HSE06 hybrid DFT gives PtGeS [P213] a formation energy per atom of -0.69 eV per atom.
r2SCAN+rVV10 predicts that Sr₂Ga₂Se [R-3m, No. 166] has a formation energy per atom of -1.30 eV per atom.
r2SCAN meta-GGA gives Li₃PS₄ [Pmn2₁, No. 31] a formation energy per atom of -1.08 eV per atom.
optB86b-vdW predicts that NaMgN [P4/nmm] has a formation energy per atom of -0.44 eV per atom.
r2SCAN meta-GGA predicts that K₃Sc₂V₃O₁₂ [C2/c, No. 15] has a formation energy per atom of -2.90 eV per atom.
r2SCAN meta-GGA gives K₂CuF₄ [I4/mmm, No. 139] a formation energy per atom of -2.54 eV per atom.
r2SCAN meta-GGA predicts that ScRh₆Ir₂ [Immm, No. 71] has a formation energy per atom of -0.24 eV per atom.
r2SCAN meta-GGA predicts that CaBe2Ge2-type LaNi₂As₂ has a formation energy per atom of -0.93 eV per atom.